Crystal	Case	Method	Remark	Binding energy E$_{b}$ of the silicon 2p3/2 level with respect to the vacuum level of the surface without adsorbates (calibrated to one measured line) [eV]	Si 2p3/2 CLS relative to the substrate component [eV]
amorphous SiO2 with 4.1 OH per nm²	Si atom (in C3H9OSi; bonded to H, O and C, and to O of the surface) of the adsorbed product of the step O-H* + SiHMe(OEt)2 → O-SiHMe(OEt)* + EtOH, coverage 0.69 per nm²	HSE06 ΔSCF on r2SCAN+rVV10 geometries	its lab check passed, but had no case like this; one small patch, and a learned potential made the glass; the surface is metastable, as it has a lower form; the product may have lower forms	107.54	-1.37
bare β-Si3N4(0001)	surface Si atom (bonded to 3 N, and to C of the adsorbate; 0.2 Å below the adsorbate-free surface's top heavy atom) beside intact adsorbed dicobalt hexacarbonyl tert-butylacetylene, coverage 0.67 per nm²	HSE06 ΔSCF on r2SCAN+rVV10 geometries	its lab check passed, but had no case like this; the surface is metastable, as it has a lower form; partly dissociated, with a bond stretched by over 18%; at best metastable, as a reacted form is lower; a bond of the surface opens	106.59	-0.22